First-principles data

LDA predicts that Ag3Sn4 (No. 2) has a density of states within about 0.4 eV of the Fermi level of 0.380 states/eV per atom. optPBE-vdW predicts that Sc3RuCoAl3Ga (No. 174) has a density of states within about 0.4 eV of the Fermi level of 0.593 states/eV per atom and an energy of mixing from Sc3RuCoGa4 and Sc3RuCoAl4 in the P-6 structure of -35.14 meV/atom.